ZrB2 (P6/mmm), Cl at a vacancy trap on the Zr sublattice, Cl with 4 B and 2 Zr neighbors; DFT-r2SCAN; vibrational energy ħω of Cl in the fixed host (lowest of three modes) 33 meV; vibrational energy ħω of Cl in the fixed host (middle of three modes) 34 meV; vibrational energy ħω of Cl in the fixed host (highest of three modes) 39 meV